[vdW-DF-cx] tetragonal Ca1 N1 P1 Zn1 (P4/nmm, No. 129): energy of formation = -0.7 eV per atom
[PBEsol] CrMoCo8 (P4/m) (remark: doubtful): energy of formation = 0.0 eV per atom
[PBEsol] Ca2CdSO6 (R-3): energy of formation = -1.9 eV per atom
[HSE06] trigonal Al2 O1 Se3 Tl2 (P3m1, No. 156): energy of formation = -0.8 eV per atom
[MACE-MPA-0 (machine-learned potential)] HfSb2 (I4/mcm): energy of formation = -0.4 eV per atom
[optB86b-vdW] cubic Ag4 Pd1 Sr1 (F-43m, No. 216): energy of formation = -0.2 eV per atom
[rev-vdW-DF2] RbCdSbBr3Cl3 (P1) (remark: doubtful: it includes the strain energy of another functional's geometry): energy of formation = -1.3 eV per atom
[r2SCAN+D3(BJ)] tetragonal As1 Ba1 Mn1 (P4/nmm, No. 129) (remark: doubtful: it relaxed to a cell whose proportions differ from the given one's by over 8%): energy of formation = -0.8 eV per atom